Computed values

bare Cu(111) surface, C atom (bonded to H, C and S; one of 2 alike) of intact adsorbed thiophene, adsorbate coverage of 1.14 per nm² by r²SCAN+rVV10 → C-H bond distance 1.08 Å, d_C-C 1.37 Å, C-S bond distance 1.73 Å, vertical position with respect to the top non-H surface atom prior to adsorption 2.6 Å
a-Ta₂O₅ (4.7 OH/nm²), reaction O-H* + Ru(PhEt)(Et-chd) → O-Ru(PhEt)(Et-chd·H)* (Ru(PhEt)(Et-chd) = (1-ethyl-1,4-cyclohexadiene)(ethylbenzene)ruthenium), 1.27 nm² periodic slab, gas held at 10 Pa by transition-state theory on optB88-vdW//r²SCAN+rVV10 (remark: r2SCAN+rVV10 missed its lab check on sticking probabilities; a lower path may exist; a structure isn't fully relaxed; one patch of a glass that a learned potential made; the path runs on past a lower product; the slab has a lower form; with estimated vibrations) → log10(k_rev/s⁻¹) at 250 °C 11.8